DFT results

formation of CH₃CH(CH₃)O* and H* from CH₃CH(CH₃)OH* on the Rh(111) slab with Cp preadsorbed at a surface density of 1.9 nm⁻², surface cell area 1.57 nm² by r2SCAN+rVV10//rev-vdW-DF2 (remark: the same calculation in rev-vdW-DF2 missed its lab check on clean surfaces' barriers; any barrier to entering the layer is left out; the slab's lower magnetic state isn't used) => transition-state energy relative to the gas-phase reactant -0.27 eV
breakdown of Al(CH₃)₃* into Al(CH₃)₂* and CH₃* on an Mo(321) surface carrying a preadsorbed Cl layer of 7.2 atoms per nm², surface cell area 1.11 nm² by optB88-vdW//rev-vdW-DF2 (remark: the same calculation in rev-vdW-DF2 missed its lab check on clean surfaces' barriers; the layer rearranges into a higher form than its reference, and a lower one may exist) => transition-state energy relative to the gas-phase reactant -0.38 eV
reaction Ir(MeCp)(chd)* → Ir(cyclo[CH2CHCHCHCHCH])(MeCp)* + H* on Ir(211) precovered with 7.7 CO per nm², 1.82 nm² cell, chd: 1,3-cyclohexadiene by RPBE//rev-vdW-DF2 (remark: any barrier to entering the layer is left out) => transition-state energy relative to the gas-phase reactant 3.60 eV
the reaction SiH3CH3* → SiH2CH3* + H* on Ni/Si-terminated NiSi(111) precovered with 6.9 Cl per nm², 1.16 nm² cell by RPBE//rev-vdW-DF2 (remark: the saddle has no imaginary mode on a rigid slab; the surface itself rearranges; any barrier to entering the layer is left out) => transition-state energy relative to the gas-phase reactant 0.99 eV